DFT results

amorphous form of InGaZnO$_4$, In atom (bonded to 5 O; 3.83 Å from the defect) at interstitial H (charge -1; as a hydroxyl; nearest metals Zn at 2.4 Å, Ga at 2.4 Å, Zn at 2.7 Å, In at 3.1 Å and In at 3.3 Å); LAK on r²SCAN geometries (remark: such values missed their lab check, which had only other elements; a learned potential made the glass; metals trap two of the electrons, and in HSE06 such forms are almost never as stable as charge +1; includes a lasting rearrangement of the glass; the sign means little, as η is near 1); C_Q(¹¹⁵In) 117 MHz
amorphous In-Ga-Zn oxide (In:Ga:Zn = 10:1:1), In atom (bonded to 5 O; 2.56 Å from the defect) at an O vacancy (charge +2; the missing O was bonded to 3 In; nearest metals In at 1.9 Å, In at 2.2 Å, In at 2.6 Å, In at 3.5 Å and In at 3.7 Å); HSE06 on r²SCAN geometries (remark: such values missed their lab check, which had only other elements; a learned potential made the glass; the structure isn't a minimum in HSE06; includes a lasting rearrangement of the glass); C_Q(¹¹⁵In) -336 MHz
In-Zn-O in the amorphous phase (In:Zn at. ratio 1:3), In atom (bonded to 6 O; to 5 O without the defect; 2.72 Å from the defect) at interstitial H (charge +1; as a hydroxyl; nearest metals Zn at 2.1 Å, Zn at 2.4 Å, In at 2.6 Å, In at 2.7 Å and Zn at 2.7 Å); r2SCAN meta-GGA (remark: such values missed their lab check, which had only other elements; a learned potential made the glass; includes a lasting rearrangement of the glass; the sign means little, as η is near 1); C_Q(¹¹⁵In) -192 MHz; electric field gradient asymmetry parameter 0.93
In-Zn-O in the amorphous phase (In:Zn at. ratio 1:1), In atom (bonded to 5 O; to 6 O without the defect; 2.31 Å from the defect) at an O vacancy (charge 0; the missing O was bonded to 1 In and 3 Zn; nearest metals Zn at 1.4 Å, Zn at 1.8 Å, Zn at 1.9 Å, In at 2.3 Å and Zn at 3.0 Å); HSE06 on r²SCAN geometries (remark: such values missed their lab check, which had only other elements; a learned potential made the glass; the sign means little, as η is near 1); C_Q(¹¹⁵In) 173 MHz
amorphous In-Ga-Zn oxide (In:Ga:Zn = 5:1:3), In atom (neighbours O at 2.14, 2.20, 2.21, 2.29 and 2.34 Å; H at 1.81 Å; nearest metal Zn at 2.96 Å; 1.81 Å from the defect) at interstitial H (charge -1; as H on metal; nearest metals In at 1.8 Å, In at 2.3 Å, In at 2.4 Å, Zn at 2.7 Å and In at 3.4 Å); r2SCAN meta-GGA (remark: such values missed their lab check, which had only other elements; a learned potential made the glass; usually not the lowest form at this charge; includes a lasting rearrangement of the glass; the sign means little, as η is near 1); C_Q(¹¹⁵In) 205 MHz; electric field gradient asymmetry parameter 0.92
amorphous mixed oxide of indium, gallium and zinc in the atomic proportions 4:1:1, In atom (bonded to 6 O; to 7 O without the defect; 3.23 Å from the defect) at interstitial H (charge -1; as a hydroxyl; nearest metals In at 2.3 Å, Zn at 2.4 Å, In at 2.5 Å, Zn at 2.5 Å and In at 2.7 Å); LAK on r²SCAN geometries (remark: such values missed their lab check, which had only other elements; a learned potential made the glass; it may ionize in a larger cell; metals trap two of the electrons, and in HSE06 such forms are almost never as stable as charge +1); C_Q(¹¹⁵In) 157 MHz
amorphous mixed oxide of indium, gallium and zinc in the atomic proportions 4:2:3, In atom (bonded to 5 O and 1 H; to 5 O without the defect; 2.12 Å from the defect) at interstitial H (charge -1; as H on metal; nearest metals In at 1.9 Å, In at 2.1 Å, In at 3.0 Å, Zn at 3.3 Å and Ga at 3.6 Å); LAK on r²SCAN geometries (remark: such values missed their lab check, which had only other elements; a learned potential made the glass; usually not the lowest form at this charge); C_Q(¹¹⁵In) -260 MHz
In-Ga-O in the amorphous phase (In:Ga at. ratio 3:1), In atom (bonded to 4 O and 2 H; to 5 O without the defect; 1.91 Å from the defect) at an O vacancy holding two H (charge 0; as two H on metals; the missing O was bonded to 3 In; nearest metals In at 1.9 Å, In at 2.1 Å, In at 2.1 Å, In at 3.7 Å and In at 3.7 Å); r2SCAN meta-GGA (remark: such values missed their lab check, which had only other elements; a learned potential made the glass); C_Q(¹¹⁵In) -276 MHz; electric field gradient asymmetry parameter 0.84
amorphous mixed oxide of indium, gallium and zinc in the atomic proportions 2:1:2, In atom (bonded to 5 O; 3.24 Å from the defect) at an O vacancy (charge 0; the missing O was bonded to 1 In, 1 Ga and 1 Zn; nearest metals Zn at 1.7 Å, In at 1.8 Å, Ga at 2.4 Å, Zn at 2.9 Å and In at 3.2 Å); r2SCAN meta-GGA (remark: such values missed their lab check, which had only other elements; a learned potential made the glass; the sign means little, as η is near 1); C_Q(¹¹⁵In) 157 MHz; electric field gradient asymmetry parameter 0.90
amorphous mixed oxide of indium, gallium and zinc in the atomic proportions 2:1:1, In atom (bonded to 5 O; 3.51 Å from the defect) at an O vacancy holding one H (charge -1; as H on metal; the missing O was bonded to 4 In; nearest metals In at 1.9 Å, In at 2.4 Å, In at 2.7 Å, In at 2.9 Å and In at 3.5 Å); r2SCAN meta-GGA (remark: such values missed their lab check, which had only other elements; a learned potential made the glass; it may ionize in a larger cell; metals trap two of the electrons, and in HSE06 such forms are almost never as stable as charge +1); C_Q(¹¹⁵In) 206 MHz; electric field gradient asymmetry parameter 0.39
amorphous mixed oxide of indium, gallium and zinc in the atomic proportions 3:1:1, In atom (bonded to 5 O at 2.06 to 2.17 Å), quenched, defect-free, sample ID 4; LAK on r²SCAN geometries (remark: such values missed their lab check, which had only other elements; a learned potential made the glass); C_Q(¹¹⁵In) 131 MHz
amorphous mixed oxide of indium, gallium and zinc in the atomic proportions 3:1:2, In atom (bonded to 5 O; 2.85 Å from the defect) at interstitial H (charge +1; as a hydroxyl; nearest metals Zn at 2.3 Å, Zn at 2.3 Å, Zn at 2.5 Å, In at 2.6 Å and In at 2.7 Å); LAK on r²SCAN geometries (remark: such values missed their lab check, which had only other elements; a learned potential made the glass); C_Q(¹¹⁵In) -150 MHz
amorphous form of In$_2$O$_3$, In atom (bonded to 5 O at 2.06 to 2.25 Å), quenched, defect-free, sample ID 3; HSE06 on r²SCAN geometries (remark: such values missed their lab check, which had only other elements; a learned potential made the glass); C_Q(¹¹⁵In) 316 MHz
amorphous mixed oxide of indium, gallium and zinc in the atomic proportions 2:1:3, In atom (bonded to 5 O at 2.14 to 2.28 Å), quenched, defect-free, sample ID 1; HSE06 on r²SCAN geometries (remark: such values missed their lab check, which had only other elements; a learned potential made the glass); C_Q(¹¹⁵In) 234 MHz
In-Zn-O in the amorphous phase (In:Zn at. ratio 5:1), In atom (bonded to 5 O; to 6 O without the defect; 2.22 Å from the defect) at an O vacancy (charge +2; the missing O was bonded to 2 In and 1 Zn; nearest metals In at 1.9 Å, Zn at 2.0 Å, In at 2.2 Å, In at 3.0 Å and In at 3.2 Å); HSE06 on r²SCAN geometries (remark: such values missed their lab check, which had only other elements; a learned potential made the glass; the structure isn't a minimum in HSE06); C_Q(¹¹⁵In) -327 MHz
amorphous mixed oxide of indium, gallium and zinc in the atomic proportions 1:2:1, In atom (bonded to 6 O; 2.95 Å from the defect) at interstitial H (charge -1; as a hydroxyl; nearest metals Zn at 2.3 Å, Ga at 2.4 Å, Zn at 2.9 Å, In at 2.9 Å and Ga at 3.0 Å); LAK on r²SCAN geometries (remark: such values missed their lab check, which had only other elements; a learned potential made the glass; metals trap two of the electrons, and in HSE06 such forms are almost never as stable as charge +1; includes a lasting rearrangement of the glass); C_Q(¹¹⁵In) -163 MHz
amorphous mixed oxide of indium, gallium and zinc in the atomic proportions 5:1:6, In atom (neighbours O at 2.07, 2.08 and 2.10 Å; H at 1.71 Å; nearest metal In at 3.15 Å; 1.71 Å from the defect) at an O vacancy holding one H (charge +1; as H on metal; the missing O was bonded to 4 In; nearest metals In at 1.9 Å, In at 2.3 Å, In at 2.3 Å, In at 2.4 Å and In at 3.8 Å); LAK on r²SCAN geometries (remark: such values missed their lab check, which had only other elements; a learned potential made the glass); C_Q(¹¹⁵In) -361 MHz; electric field gradient asymmetry parameter 0.81